Computed values

At the r²SCAN level, ordered Ba0.5Ca0.5Ga2 in Imm2 shows a colour CIELAB (L*) of 82, a colour CIELAB (a*) of -1, a colour CIELAB (b*) of -3 and a colour CIELAB (C*) of 4.
At the HSE06 level, N2TeSe2 in C2/m shows a theoretical band gap of 0.93 eV.
At the r²SCAN+rVV10 level, C22H28Br2N4O2PtS2 in P-1 shows a hole mass (along c) of 2.7 m_e.
At the r²SCAN level, Sc4Ag3 in I4/mmm shows a states at the Fermi level per eV per atom of its element (Sc 3d) of 0.68 and a states at the Fermi level per eV per atom of its element (Ag 4d) of 0.033.